According to vdW-DF2, Y2MnFe3Ge4 (C222) has a near-Fermi-level density of states (DOS, window half-width ≈ 0.2 eV) of 0.865 states/eV per atom, a spin polarisation near the Fermi level of -50.88 % and a highest spin moment of any atom of 1.942 μB.